{"formula": "(101)-oriented α-cristobalite SiO2 with 4.9 single surface silanol groups per square nanometer", "case": "etch step (*NH)(*O)2SiF + HCl(g) → (*NH)(*O)SiClF + *OH (HCl breaking the Si-O back bond; NH in place of one of the site's O neighbours), simulation cell of 1.63 nm²", "xc": "r²SCAN+rVV10", "Si-Cl distance at the transition state (a bond that the reaction forms) [Å]": 2.36, "O-H distance at the transition state (a bond that the reaction forms) [Å]": 0.98, "chlorine–hydrogen separation in the transition state for the bond that breaks [Å]": 2.16, "silicon–oxygen separation in the transition state for the bond that breaks [Å]": 1.86}